DFT results

| Crystal | Space group | Method | Remark | Formation energy [eV per atom] |
|---|---|---|---|---|
| hexagonal TiPtCu | P-6m2 | HSE06 | - | -0.5 |
| orthorhombic ordered Zr0.5Ti1.5N | Amm2 | r2SCAN | - | -1.4 |
| CrB3 | R-3m | PBEsol | - | -0.3 |
| orthorhombic GaBAsSb | Pmm2 | PBEsol | - | 0.2 |
| hexagonal Ti4AuInN2 | P-6m2 | LDA | doubtful: it includes the strain energy of another functional's geometry | -1.5 |
| tetragonal SnNb2GaSb2 | P-4m2 | HSE06 | - | -0.3 |
| tetragonal VAu3 | I4/mmm | BLYP | not the ground state | 0.0 |
| monoclinic Sb2STeSe | P2/m | r²SCAN+rVV10 | - | -0.3 |